First-principles data

Compound  System  Theory  Remark  ⁶⁹Ga Fermi-contact hyperfine constant [MHz]  ⁶⁹Ga hyperfine tensor principal component with the smallest absolute value [MHz]  ⁶⁹Ga hyperfine principal value (intermediate in magnitude) [MHz]  ⁶⁹Ga hyperfine tensor eigenvalue of greatest magnitude [MHz]
amorphous form of Ga2O3  Ga atom (neighbours O at 1.89, 1.90, 1.91, 1.92 and 1.99 Å; nearest metal Ga at 2.76 Å; 4.85 Å from the defect) at an O vacancy holding one H (charge 0; as H on metal; the missing O was bonded to 3 Ga; nearest metals Ga at 2.0 Å, Ga at 2.1 Å, Ga at 2.1 Å, Ga at 3.0 Å and Ga at 3.2 Å)  HSE06 on r2SCAN geometries  not checked against measurements; a learned potential made the glass; this method's Ga and In couplings were 30 to 70% too small in two measured radicals; the isotropic part lacks core polarization; this form is never the stable one in HSE06  42.6  36.7  36.9  54.4